| formula | case | method | remark | mean F-Al ICOHP (added F bonded to 1 Al) [eV] | mean F-Al bond order ICOBI (added F bonded to 1 Al) |
|---|---|---|---|---|---|
| HF-treated Al₂O₃(0001) (alpha phase, bare before treatment, 5.1 molecules adsorbed per nm²) | A = 1.37 nm² per surface cell | r²SCAN+rVV10 | a rebuilt layer, which a real surface needn't reach; from a provisional projection | -7.72 | 0.64 |